Simulation summary

| Formula | Symmetry | System | Functional | Remark | Formation energy [eV/atom] |
|---|---|---|---|---|---|
| Sn4NF4Cl | Cm | - | DFT-LDA | doubtful: it includes the strain energy of another functional's geometry | -1.51 |
| Ge3C5 | Cm, #8 | - | rev-vdW-DF2 | - | 0.96 |
| Ge2BiAsTe5 | P3m1 | P3m1 order with 10% unlike pairs | rev-vdW-DF2 | - | -0.09 |
| Hg6S5Se | P3m1, #156 | - | PET-MAD-S 1.6 (machine-learned potential) | - | -0.23 |